First-principles data

Si-N bond scission by aqueous HF in Si(OH)3-NHSiH3 (a model cluster for Si3N4), 3 additional explicit water molecules, 1 M etchant, associative mechanism / LC-ωPBE-D3(BJ)/SMD//B3LYP-D4 (remark: this method missed its lab check) / free energy of the pre-reaction complex with respect to the isolated reactants at 25 °C 19.7 kJ/mol / ΔG‡(TS1) vs. separated reactants (Si–F formation, 25 °C) 49.3 kJ/mol / ΔG of the adduct intermediate with respect to the separate reactants at 25 °C -11.3 kJ/mol / free energy of the second transition state (Si–N bond breaking) relative to the isolated reactants at 25 °C 2.3 kJ/mol / relative Gibbs energy of the post-reaction complex (25 °C, separated reactants as zero) -32.6 kJ/mol
aqueous cleavage of the Si-O bond of SiF3-OH by OH⁻, 3 additional explicit water molecules, 1 M etchant, associative mechanism / ωB97M-V/SMD//B3LYP-D4 (remark: this method missed its lab check) / free energy of the pre-reaction complex with respect to the isolated reactants at 25 °C -48.4 kJ/mol / G_rel of the 1st TS (Si–O formation with 2-fold H transfer, 25 °C, separated reactants as reference) -2.4 kJ/mol / ΔG of the first intermediate (adduct) vs. separated reactants at 25 °C -78.0 kJ/mol / Gibbs energy at 25 °C of the second transition state, where the silicon–oxygen bond forms, referenced to infinitely separated reactants -41.8 kJ/mol / Gibbs free energy of the second intermediate (adduct) relative to the separated reactants at 25 °C -44.5 kJ/mol / Gibbs free energy of TS3 (2 H transfers) relative to the separated reactants at 25 °C -10.1 kJ/mol
the aqueous cleavage of the Si-Si bond of Si(OH)F-Si on an edge of a ten-atom cage cut from silicon and capped with H, as on a (100) face (a cluster model of silicon) by HF, 3 further explicit waters, etchant at 1 mol/L, associative path / r2SCAN-D4/SMD//B3LYP-D4 (remark: this method missed its lab check) / free energy of the pre-reaction complex with respect to the isolated reactants at 25 °C 12.0 kJ/mol / G_rel of the 1st TS (Si–F formation with 2-fold H transfer, 25 °C, separated reactants as reference) 35.8 kJ/mol / ΔG of the first intermediate (adduct) vs. separated reactants at 25 °C 21.9 kJ/mol / Gibbs free energy ΔG at 25 °C of the second transition state, in which the Si–Si bond breaks, referenced to infinitely separated reactants 53.0 kJ/mol / ΔG of the second intermediate vs. separated reactants (bond broken, new group bound to the center, 25 °C) 37.3 kJ/mol / relative Gibbs energy of the post-reaction complex (25 °C, separated reactants as zero) -78.9 kJ/mol
aqueous Zr(OH)2F-OZr(OH)3 + OH⁻ reaction (Zr–O cleavage, ZrO2 cluster model), 3 additional explicit water molecules, 1 M etchant, hydrolysis / r2SCAN-D4/SMD//B3LYP-D4 (remark: this method missed its lab check; includes the metal's uptake of water; the metal may hold too few waters; forms with a further bridge, which can be much lower, were left out) / free energy of the pre-reaction complex with respect to the isolated reactants at 25 °C -99.2 kJ/mol / transition-state Gibbs energy with respect to the separated reactants (Zr–O scission, 25 °C) -52.5 kJ/mol / relative Gibbs energy of the post-reaction complex (25 °C, separated reactants as zero) -84.1 kJ/mol
aqueous cleavage of the Zn-O bond of Zn(OH)(H2O)2-OIn(OH)2(H2O) (a cluster model of an oxide of In, Ga, Zn or Sn, such as IGZO or ITO) by acid hydrolysis with H3O⁺, 3 additional explicit water molecules, 1 M etchant, hydrolysis / ωB97M-V/SMD//B3LYP-D4 (remark: this method missed its lab check; includes the metal's uptake of water; the metal may hold too few waters; forms with a further bridge, which can be much lower, were left out) / free energy of the pre-reaction complex with respect to the isolated reactants at 25 °C -57.8 kJ/mol / transition-state Gibbs energy with respect to the separated reactants (Zn–O scission, 25 °C) -25.9 kJ/mol / relative Gibbs energy of the post-reaction complex (25 °C, separated reactants as zero) -37.8 kJ/mol
aqueous oxidation of the Si-Si bond of SiH2(OH)-Si(SiH3)(GeH3)2 (a cluster model of SiGe) by HO2⁻, 3 extra explicit H2O, [etchant] = 1 M, multistep oxidation pathway / ωB97M-V/SMD//B3LYP-D4 (remark: this method missed its lab check) / free energy of the pre-reaction complex with respect to the isolated reactants at 25 °C -5.8 kJ/mol / ΔG‡(TS1) vs. separated reactants (Si–O formation, 25 °C) 21.1 kJ/mol / ΔG of the adduct intermediate with respect to the separate reactants at 25 °C -4.8 kJ/mol / free energy of the second transition state (Si–O bond forming, Si–Si and O–O bonds breaking, hydrogen transfer) with respect to the isolated reactants at 25 °C 22.1 kJ/mol / relative Gibbs energy of the post-reaction complex (25 °C, separated reactants as zero) -514.4 kJ/mol
reaction of the F⁻ anion with GeH2(SiH3)–OH (model compound for SiGe) that cleaves the Ge–O linkage in water, 3 additional explicit water molecules, 1 M etchant, associative mechanism / DLPNO-CCSD(T)/CBS//B3LYP-D4 plus ωB97M-V/SMD solvation (remark: this method missed its lab check) / free energy of the pre-reaction complex with respect to the isolated reactants at 25 °C 30.8 kJ/mol / ΔG of the first intermediate (adduct) vs. separated reactants at 25 °C 54.9 kJ/mol / G(TS2) − G(separated reactants) for H transfer at 25 °C 83.0 kJ/mol / Gibbs free energy of the second intermediate (adduct) relative to the separated reactants at 25 °C 81.4 kJ/mol / relative Gibbs energy of the post-reaction complex (25 °C, separated reactants as zero) 55.4 kJ/mol
Si-N bond breaking in silicon nitride (modeled by the cluster Si(NH2)3-N(SiH3)2) by H2O with assistance from F⁻ in aqueous solution, 3 additional explicit water molecules, 1 M etchant, associative mechanism / ωB97M-V/SMD//B3LYP-D4 (remark: this method missed its lab check) / free energy of the pre-reaction complex with respect to the isolated reactants at 25 °C 27.1 kJ/mol / G_rel of the 1st TS (Si–O formation with 2-fold H transfer, 25 °C, separated reactants as reference) 93.2 kJ/mol / ΔG of the adduct intermediate with respect to the separate reactants at 25 °C 7.3 kJ/mol / relative Gibbs energy of TS2 at 25 °C (Si-N cleavage and 2 H transfers, separated reactants set to zero) 91.5 kJ/mol / relative Gibbs energy of the post-reaction complex (25 °C, separated reactants as zero) -16.5 kJ/mol
splitting of the Ge–N bond of Ge(OH)3-NH2 (a molecular model of the oxidised surface of germanium nitride) on reaction with H3PO4 in water, 3 additional explicit water molecules, 1 M etchant, associative mechanism / ωB97M-V/C-PCM//B3LYP-D4 (remark: this method missed its lab check) / free energy of the pre-reaction complex with respect to the isolated reactants at 25 °C 1.5 kJ/mol / ΔG‡(TS1) vs. separated reactants (Ge–O formation, 25 °C) 6.2 kJ/mol / ΔG of the adduct intermediate with respect to the separate reactants at 25 °C -43.8 kJ/mol / free energy of the second transition state (Ge–N bond breaking) relative to the isolated reactants at 25 °C -6.5 kJ/mol / relative Gibbs energy of the post-reaction complex (25 °C, separated reactants as zero) -46.2 kJ/mol
Si-N bond scission by aqueous H2SO4 in Si(NH2)2(OH)-NHSiH3 (a model cluster for Si3N4), associative mechanism, 3 additional explicit waters, preformed etchant complex at 1 mol/L / ωB97M-V/C-PCM//B3LYP-D4 (remark: this method missed its lab check) / free energy of the pre-reaction complex with respect to the isolated reactants at 25 °C -32.3 kJ/mol / Gibbs energy of activation for TS1 measured from the separated reactants (Si-O formation and H transfer, 25 °C) -23.6 kJ/mol / ΔG of the first intermediate (adduct) vs. separated reactants at 25 °C -86.7 kJ/mol / Gibbs energy at 25 °C of the second transition state, where the silicon–oxygen bond forms, referenced to infinitely separated reactants -65.5 kJ/mol / Gibbs free energy of the second intermediate (adduct) relative to the separated reactants at 25 °C -77.5 kJ/mol / Gibbs energy of the third activated complex (breaking of the Si-O bond and transfer of H) minus that of the separated reactants at 25 °C -71.1 kJ/mol
bond-cleaving attack of HF, accompanied by AcOH, on the Si–N bond of the Si3N4 cluster model Si(NH2)2(OH)-NHSiH3 in water, associative mechanism, 3 additional explicit waters, preformed etchant complex at 1 mol/L / ωB97M-V/C-PCM//B3LYP-D4 (remark: this method missed its lab check) / free energy of the pre-reaction complex with respect to the isolated reactants at 25 °C -13.1 kJ/mol / ΔG‡(TS1) vs. separated reactants (Si–F formation, 25 °C) 13.3 kJ/mol / ΔG of the first intermediate (adduct) vs. separated reactants at 25 °C -37.3 kJ/mol / Gibbs free energy of the second intermediate (adduct) relative to the separated reactants at 25 °C -57.1 kJ/mol / Gibbs free energy of TS3 (Si-O bond formation) relative to the separated reactants at 25 °C -24.2 kJ/mol / Gibbs free energy of the third intermediate (adduct) relative to the separated reactants at 25 °C -47.6 kJ/mol
breaking of the silicon-silicon bond in Si(SiH3)2(OH)-SiH3 (a molecular model of silicon) by HF under aqueous conditions, no further explicit waters, etchant at 1 mol/L, direct path with no adduct / ωB97M-V/SMD//B3LYP-D4 (remark: this method missed its lab check) / free energy of the pre-reaction complex with respect to the isolated reactants at 25 °C 5.4 kJ/mol / Gibbs energy of the transition state relative to the separated reactants (Si-F forms, Si-Si breaks and H transfer, 25 °C) 160.6 kJ/mol / relative Gibbs energy of the post-reaction complex (25 °C, separated reactants as zero) -107.3 kJ/mol
aqueous Si–Si hydrolysis of the silicon model cluster Si(SiH3)2(OH)–SiH3, 1 further explicit water, in pure water, direct path with no adduct / r2SCAN-D4/SMD//B3LYP-D4 (remark: this method missed its lab check) / free energy of the pre-reaction complex with respect to the isolated reactants at 25 °C 8.2 kJ/mol / Gibbs energy of the transition state relative to the separated reactants (Si-O forms, Si-Si breaks and H transfer, 25 °C) 126.5 kJ/mol / relative Gibbs energy of the post-reaction complex (25 °C, separated reactants as zero) -63.5 kJ/mol
the aqueous oxidation of the Ge-Ge bond of GeH(GeH3)(SiH3)-GeH3 (a cluster model of SiGe) by peracetic acid, 3 further explicit waters, etchant at 1 mol/L, one-step oxidation / ωB97M-V/SMD//B3LYP-D4 (remark: this method missed its lab check) / free energy of the pre-reaction complex with respect to the isolated reactants at 25 °C 21.0 kJ/mol / relative Gibbs energy of the post-reaction complex (25 °C, separated reactants as zero) -321.5 kJ/mol
aqueous cleavage of the Ge-H bond of GeH(GeH3)2-H (a cluster model of germanium) by water (helped by ethylenediamine), 3 additional explicit water molecules, 1 M etchant, associative mechanism / ωB97M-V/SMD//B3LYP-D4 (remark: this method missed its lab check) / free energy of the pre-reaction complex with respect to the isolated reactants at 25 °C 23.3 kJ/mol / ΔG‡(TS1) vs. separated reactants (Ge–O formation, 25 °C) 130.3 kJ/mol / ΔG of the first intermediate (adduct) vs. separated reactants at 25 °C 127.1 kJ/mol / ΔG of the second intermediate vs. separated reactants (bond broken, new group bound to the center, 25 °C) 140.1 kJ/mol / relative Gibbs energy of the post-reaction complex (25 °C, separated reactants as zero) 26.3 kJ/mol
cleavage of the In–O bond by H3PO4 in water for the In(OH)F(H2O)-OIn(OH)2(H2O) cluster model of In2O3, extra explicit waters: 3, etchant: 1 M, path: new group binds to the metal first / ωB97M-V/SMD//B3LYP-D4 (remark: this method missed its lab check; includes the metal's uptake of water; the metal may hold too few waters; forms with a further bridge, which can be much lower, were left out) / free energy of the pre-reaction complex with respect to the isolated reactants at 25 °C -78.7 kJ/mol / ΔG‡(TS1) vs. separated reactants (In–O formation, 25 °C) -68.4 kJ/mol / G(intermediate) − G(separated reactants) at 25 °C (bond intact, new non-aqua ligand on the metal) -117.7 kJ/mol / free energy of the second transition state (In–O bond breaking) relative to the isolated reactants at 25 °C -70.8 kJ/mol / relative Gibbs energy of the post-reaction complex (25 °C, separated reactants as zero) -77.6 kJ/mol